Computed values

We ran G0W0@ωB97X-D3(BJ)//ωB97X-D3(BJ) on gaseous CF3OH (name: trifluoromethanol) (remark: not checked against measurements) and found that its EB of occupied level 7 (numbered from the HOMO, degenerate levels grouped) is 21.0 eV, its EB of occupied level 8 (numbered from the HOMO, degenerate levels grouped) is 21.8 eV, its EB of occupied level 9 (numbered from the HOMO, degenerate levels grouped) is 24.2 eV, its EB of occupied level 10 (numbered from the HOMO, degenerate levels grouped) is 34.6 eV and its EB of occupied level 11 (numbered from the HOMO, degenerate levels grouped) is 39.0 eV.
When a Ga atom (neighbours O at 1.88, 1.94, 1.96 and 2.11 Å; H at 1.59 Å; nearest metal Ga at 2.88 Å; 1.59 Å from the defect) at an O vacancy holding one H (charge -1; as H on metal; the missing O was bonded to 3 Ga; nearest metals Ga at 1.5 Å, Ga at 1.7 Å, Ga at 2.0 Å, Ga at 3.1 Å and Ga at 3.3 Å) in amorphous Ga2O3 is calculated with LAK ΔSCF on r²SCAN geometries (remark: not checked against measurements; a learned potential made the glass; metals trap two of the electrons; without the cell's charged background, about 0.2 eV higher per unit of positive charge), the Ga 2p core-level shift (CLS) from the mean Ga binding energy in the pristine film is -0.29 eV.
When the gas-phase abstraction In(CH3)3 + NH2 → In(CH2)(CH3)2 + NH3 is calculated with ωB97X-D3(BJ), the Hirshfeld charge of In in the first product is 0.58 e, the r_N–H (new bond in product 2) is 1.01 Å, the Mayer bond order between the newly bonded N and H atoms in the second product is 1.00 and the Hirshfeld (stockholder) charge on the second product's N atom is -0.33 e.
When the recoil ejection of HfF from the surface of m-HfO2(-111) surface, modified from bare by replacing O with 2 F (0.8 nm⁻²) (collective outward surface-normal recoil of 22.75 eV on HfF with its co-shared ligands, 6 Hf-O and 2 F-Hf substrate bonds, Hf 1.59 Å below the highest atom, 1.31 nm² cell, 0 K, one trajectory, ejecta = kicked atoms and ligands that came along, less those that separated) is calculated with r²SCAN molecular dynamics (remark: may be off, as the trajectory didn't conserve energy well), the maximum backward pull on the departing fragment is 6.60 eV/Å and the rise of the leaving fragment at the point of greatest force pulling it back is 1.47 Å.
When a boron dopant on a nitrogen site in GaN (charge state -1, 1 unpaired electron, free-carrier scattering neglected, directionally averaged) is calculated with r²SCAN + T-matrix and Boltzmann transport (remark: this method missed its lab check on dopants that give free carriers; the defect's scattering is probably a little low; leaves out scattering by the defect's spin or reorientation; the change in the bonds probably reaches beyond the atoms calculated), the number density of defects degrading the 300 K lattice thermal conductivity by 10% is 5.6e+18 cm⁻³ and the number density of defects degrading the 300 K lattice thermal conductivity by 50% is 6.8e+19 cm⁻³.
When Ge on Si's site next to Si on N's site in beta-Si3N4 [P63/m] (charge +2, spin 1/2, on the N site with 3 Si at a mean 1.74 Å, about Cs symmetry) is calculated with r²SCAN on HSE06 geometries, the total spin population on the Ge atoms is 0.28 electrons, the total spin population on the N atoms is 0.35 electrons and the total spin population on the Si atoms is 0.37 electrons.
When the reaction Ru(CH2CHCHCH2)(PhEt)* → Ru(cyclo[C(CH2CH2)CHCHCHCHCH])(CH2CHCHCH2)* + H* on Ru(10-15) precovered with 5.9 NH per nm² (1.69 nm² cell, PhEt: ethylbenzene) is calculated with RPBE//rev-vdW-DF2 (remark: the layer rearranges into a higher form than its reference, and a lower one may exist; the barrier may be far too high, as the path may not begin at the reactant's lowest pose; the search may have missed a lower arrangement of the layer; the reactant is unbound in this method, so this means little), the barrier height from the adsorbed reactant to the transition state is 1.59 eV.
We ran HSE06 ΔSCF on r²SCAN+rVV10 geometries on a C atom (in a molecule with no bond to the surface; bonded to 3 H and N; one of 4 alike) of intact adsorbed SiH2(NMe2)2 on α-cristobalite SiO2(101) slab with single (Q3) silanols at a coverage of 4.9 nm⁻² (coverage 0.61 × 10¹⁴ cm⁻²) (remark: its lab check passed, but had no case like this) and found that its C 1s BE (vs. E_vac of the adsorbate-free surface, one-point calibration to experiment) is 291.67 eV.